Computed values

1. gaseous SiCl(NHMe)⁺, doublet, cation of: chloro(methylamido)silicon: ωB97X-D3(BJ) net Hirshfeld charge on the Si atom 0.69 e, net Hirshfeld charge on the Cl atom 0.10 e, Hirshfeld charge on the methylamido ligand 0.21 e, Hirshfeld ρs(Si) 0.76, Hirshfeld ρs(Cl) 0.15, Hirshfeld spin population on the methylamido ligand 0.10